Computed values

Calculations on monoclinic Ni₃AgCo₂Sn₂ intermetallic [Pm, No. 6] with GGA-PBEsol yield a density of states within about 0.4 eV of the Fermi energy of 1.012 states/eV per atom, a spin polarization around the Fermi energy of -40.32 % and a largest atomic spin magnetic moment of 1.024 Bohr magnetons.